Computed values

half-Heusler TiPtGe, +2% uniaxial strain along [001] by DFT (LDA) -> softest optical mode frequency at q = 0 (negative if unstable) 198.2 cm⁻¹
Sr₂IrH₅ (space group I4mm) by DFT (PBEsol) -> K_0 46 GPa
BaTiO3 (space group Amm2), +1.12% shear strain between [100] and [001] by DFT (r2SCAN) -> ΔE vs. the undeformed cell 0.261 meV atom⁻¹, shear stress τ 0.981 GPa
SrCaCdAsSb (space group Cmc2₁), +1% uniaxial strain along [100] by M11 -> computed band-gap energy 5.32 eV
TiHfMoSi₆ (space group P2) by DFT (r2SCAN) -> DOS within ~0.2 eV of E_F 0.248 states/eV per atom
Ga₄NP₂As (space group Pmm2) by PET-OMat-S (machine-learned potential) -> average volume per atom 18.9 Å³/atom
K5AuI2Br2 (space group Cm) by DFT (PBEsol) -> E_form -1.39 eV per atom
Te (space group P3₁21) by hybrid DFT (HSE06) -> computed direct band gap 1.034 eV; vs measured: band gap 0.33 eV (298 K)
Zn₂SnSiSbP₃ (space group P1) by DFT (r2SCAN) (remark: doubtful) -> ⟨ε_∞⟩ 11.57, isotropically averaged refractive index n(λ → ∞) 3.402
V₄Au₂CN (space group P-3m1) by N12 -> DOS within ~0.2 eV of E_F 0.624 states/eV per atom
Ag₂ZnI₄ (space group I-4) by DFT (r2SCAN) (remark: without LO-TO splitting) -> highest phonon wavenumber at q = 0 (without LO–TO splitting) 174 cm⁻¹
Mg₄TaNbN₆ (space group C2) by DFT (PBEsol) -> average volume per atom 10.3 Å³/atom
WRuNi₂ (space group I-4m2) by SG4 -> average volume per atom 12.5 Å³/atom
LaYMn2Rh2P4 (space group C222) by DFT (PBEsol) -> K_0 144 GPa
NbNiPt2 (space group Pmmn) by DFT (PBEsol) -> K_0 267 GPa
Ga₃As₃Te₄Se₂ (space group P-1) by PET-OMAD-S (machine-learned potential) -> K_0 53 GPa